DFT results

hydroxylated α-Al2O3(0001), with 15.3 bridging OH per nm², band of the O-H stretch of OH bonded to two Al (the lower in wavenumber of 2 such; 4 modes per cell) at the reacting site before the step O-H* + HfI4 → O-HfI3* + HI, 1.4 nm² cell
functional: rev-vdW-DF2
remark: not checked against measurements
integrated IR absorption intensity per cell, polarised along the surface normal: 27 km/mol

the reaction AlF2* → AlF* + F* on Al/Ni-terminated NiAl(110)
functional: RPBE//rev-vdW-DF2
remark: this method puts whole depositions too far uphill
Δ_rE for separately adsorbed species: 0.72 eV

O vacancy filled by one H in amorphous In-Ga-Zn oxide, In:Ga:Zn atomic ratio 2:1:1, average over sites, Fermi energy at the conduction band bottom, with respect to ½O₂ and ½H₂
functional: DFT-r2SCAN
remark: a learned potential made the glass; not checked against measurements
defect formation energy, q = +1: 3.04 eV

gas-phase dissociative ionization e⁻ + Ge(allyl)Me3 → Ge(allyl)Me2 + CH3⁺ + 2 e⁻
functional: r2SCAN-D4//ωB97X-D3(BJ)
remark: not checked against measurements
thermochemical threshold at 0 K: 13.27 eV

metallic silver in Fm3̄m, vacancy (VAg)
functional: DFT-r2SCAN
remark: the same calculation in PBEsol missed its lab check
triply degenerate eigenvalue of the elastic dipole tensor (> 0 for dilatation of the crystal): -3.6 eV

gaseous In(iPr)2⁺, singlet, cation of: diisopropylindium
functional: ωB97X-D3(BJ)
q_Hirshfeld(In): 0.83 e
Hirshfeld charge on each isopropyl ligand: 0.09 e

c-elemental silicon, Sn–Ga complex (SnSi–GaSi), charge 0, spin 1/2, about C3v symmetry, nucleus: Si with 3 Si at 2.34 to 2.36 Å and 1 Ga at 2.36 Å, 3.94 Å from the atom with the most spin, mean of 3 alike
functional: DFT-HSE06
remark: probably depends on the cell's size; the isotropic part lacks core polarization
isotropic ²⁹Si hyperfine parameter A_iso: 1.08 MHz
²⁹Si anisotropic HFCC A_aniso (A∥ = A_iso + 2A_aniso): -3.33 MHz

the reaction SiH2Cl* → SiHCl* + H* on Si-terminated hexagonal MoSi2(10-11)
functional: r2SCAN+rVV10//rev-vdW-DF2
remark: the same calculation in rev-vdW-DF2 missed its lab check; a pose with a barely broken bond is lower; no saddle, as the path falls straight to the products; the top lies below the separated reactants or products
top of the proposed energy profile, referenced to the adsorbed reactant: -0.10 eV